Simulation summary

transition-state theory on rev-vdW-DF2//r²SCAN+rVV10 predicts that the reaction C2H5S2* → C2H5S* + S* at a full inhibitor layer of 1,2-ethanedithiol (bound by ethanedithiol → C2H5S2* + ½ H2; 6.1 per nm²) on Cu(111) (clean surface) (1.48 nm² supercell) (remark: r2SCAN+rVV10 missed its lab check on layers' densities and losses; a surface atom is also pulled from its site; the product can fall back, so it assumes a further step that takes 1 s; the products may lie far above their lowest places; with estimated vibrations) has a log10 of the net rate per site in s⁻¹ at 150 °C, for this reaction in the absence of competing ones of -7.4, a log10 of the net rate per site in s⁻¹ at 250 °C, for this reaction in the absence of competing ones of -6.0, a log10 of the net rate per site in s⁻¹ at 350 °C, for this reaction in the absence of competing ones of -5.1 and a log10 of the net rate per site in s⁻¹ at 450 °C, for this reaction in the absence of competing ones of -4.4.

r²SCAN+rVV10 gives the reaction SiH3(NSi2H6) → SiH2(NSi2H6)* + H* at a full inhibitor layer of butanethiol (bound by BuSH → C4H9S* + ½ H2; 5.6 per nm²), less one molecule per cell, on bare TiN(100) slab (1.78 nm² supercell) (remark: the reference layer relaxed to a lower form) a Bader charge on the reacting Ti atom in the transition state of 1.88 e, a Bader charge on the reacting N atom in the transition state of -1.69 e, a Bader charge on the reacting Si atom in the transition state of 2.77 e and a Bader charge on the reacting H atom in the transition state of -0.46 e.

r²SCAN+rVV10 gives a full inhibitor layer of benzoic acid (bound by PhCOOH + OH* → C7H5O2* + H2O) on a-HfO2 (6.7 OH/nm²) (1.19 nm² supercell, coverage of 5.0 molecules/nm²) (remark: one patch of a glass that a learned potential made) a mean surface-adsorbate O-Hf bond length of 2.24 Å, a mean surface-adsorbate C-Hf bond length of 2.66 Å, a mean charge of a molecule's largest adsorbed fragment from Bader analysis of -0.74 e and a change in the surface-normal dipole moment per cell compared with the uninhibited surface, positive if its positive end is on the vacuum side of 0.58 e Å.

r²SCAN+rVV10 gives the reaction C3H7O* + H2 → iPrOH + H* at a full inhibitor layer of isopropanol (bound by iPrOH → C3H7O* + ½ H2; 4.0 per nm²) on W(110) (clean surface) (1.48 nm² supercell) (remark: this method missed its lab check on layers' densities and losses; a barrierless path may exist; a higher saddle may lie on the way) an E_TS − E(separated reactants) of 0.30 eV and a greatest barrier out of a local minimum on the reaction path of 1.78 eV.

transition-state theory on optB88-vdW//r²SCAN+rVV10 gives the reaction Hf(OtBu)4 → Hf(OtBu)3* + OtBu* (Hf(OtBu)4 = tetrakis(tert-butoxo)hafnium) on O-precovered Ru(0001) (θ = 0.25 ML, hcp hollows, 2×2 structure) (1.76 nm² surface unit cell, gas-phase pressure of 10 Pa) (remark: r2SCAN+rVV10 missed its lab check on sticking probabilities; the saddle covers only part of the step; the saddle may be that of another motion) a log k_b (base 10, backward reaction, s⁻¹) at 250 °C of 0.5.

transition-state theory on optB88-vdW//r²SCAN+rVV10 gives the reaction [C8H17O3P]H* + MoO2Cl2 → [C8H17O3P]MoO2Cl* + HCl at a full inhibitor layer of octylphosphonic acid (bound by OctPO3H2 → OctPO3H2*; 4.5 per nm²), less one molecule per cell, on a-Al2O3 (7.2 OH/nm²) (1.11 nm² surface unit cell, gas-phase pressure of 10 Pa) (remark: not checked against measurements; a chelated product may be lower; from a constrained structure, not a true saddle; one patch of a glass that a learned potential made; the products lie above the transition state; the reference layer relaxed to a lower form; the slab has a lower form; with estimated vibrations) a log10 of the net rate per site in s⁻¹ at 250 °C, for this reaction in the absence of competing ones of 0.5, a log10 of the net rate per site in s⁻¹ at 400 °C, for this reaction in the absence of competing ones of 0.8 and a log10 of the net rate per site in s⁻¹ at 550 °C, for this reaction in the absence of competing ones of 0.9.

ωB97M-V//r²SCAN+rVV10 predicts that Mo(CO)6 adsorbed on a full inhibitor layer of octylphosphonic acid (bound by OctPO3H2 + OH* → PC8H18O3* + H2O; 4.1 per nm²), less one molecule per cell, on a-SiO2 (4.1 OH/nm²) (1.45 nm² supercell) (remark: not checked against measurements; one patch of a glass that a learned potential made; the reference layer relaxed to a lower form; the slab has a lower form) has an energy of molecular adsorption, with negative values meaning bound of -0.54 eV.

r²SCAN+rVV10 gives MoCl5 adsorbed on a full inhibitor layer of (dimethylamino)trimethylsilane (bound by SiMe3(NMe2) → SiC3H9* + C2H6N*; 1.1 per nm²), less one molecule per cell, on Mo(110) + (2×1)-O(3-fold hollow) at θ = 1/2 (1.82 nm² supercell) (remark: not checked against measurements) an energy of molecular adsorption, with negative values meaning bound of -3.00 eV.

transition-state theory on r²SCAN+rVV10 predicts that the reaction [C4H10O3P]* + Ru(tmm)(CO)3 → [C4H10O3P]Ru(tmm)(CO)2* + CO (Ru(tmm)(CO)3 = tricarbonyl(trimethylenemethane)ruthenium) at a full inhibitor layer of butylphosphonic acid (bound by BuPO3H2 + OH* → PC4H10O3* + H2O; 3.4 per nm²), less one molecule per cell, on a-MoO3 with 4.1 OH/nm² (Mo native oxide model) (1.46 nm² surface unit cell, gas-phase pressure of 10 Pa) (remark: not checked against measurements; its electronic state is in doubt; may be too low, as electrons probably enter the slab's coarsely sampled conduction band; one patch of a glass that a learned potential made; the reference layer relaxed to a lower form; with estimated vibrations) has an E_A (Arrhenius) for volatile product desorption at 250 °C of 0.13 eV, a log10 A (s⁻¹) for desorption of the gaseous product at 250 °C of 14.2 and a log10 k in s⁻¹ for the product desorption step at 250 °C of 12.9.